Simulation summary

| Crystal | System | Method | Remark | Monolayer thickness (top atom of the uncoated surface to top atom of the molecules, excluding H) [Å] |
|---|---|---|---|---|
| (111) face of bare rhodium | ordered monolayer of the phosphonic acid C8H19O3P (R-PO(OH)2 → RPO3* + H2, R = octyl), 4.6 molecules per nm², 2 per cell | rev-vdW-DF2 | this kind of calculation missed its lab check | 11.2 |
| clean rutile GeO₂(110) | ordered monolayer of the thiol C8H18S (R-SH → RS* + H*, R = octyl, H* on a surface anion), 2.8 molecules per nm², 1 per cell | rev-vdW-DF2 | this kind of calculation missed its lab check; sensitive to the slab's thickness | 6.7 |